* gaseous BF2(NH2), name: aminodifluoroborane: binary-encounter-Bethe (BEB) theory on Hartree-Fock orbitals with an ωB97M-V threshold (remark: not checked against measurements) electron collisional ionisation rate coefficient in a Maxwellian plasma with kT_e = 2 eV 4e-17 m³/s, electron collisional ionisation rate coefficient in a Maxwellian plasma with kT_e = 3 eV 4.1e-16 m³/s, electron collisional ionisation rate coefficient in a Maxwellian plasma with kT_e = 5 eV 3.6e-15 m³/s, electron collisional ionisation rate coefficient in a Maxwellian plasma with kT_e = 10 eV 2.5e-14 m³/s